{"formula": "LaNi5Ga2", "sg": "Immm", "xc": "r²SCAN", "bulk resistivity times mean free path along the axis where the product is largest [×10⁻¹⁶ Ω m²]": 19.0}